Calculated properties

At the GW (G₀W₀@PBE) level, BiK$_{2}$O$_{6}$Ta (Fm-3m) (fixed K$_{2}$TaNbO$_{6}$ cell) shows a calculated energy gap of 2.83 eV.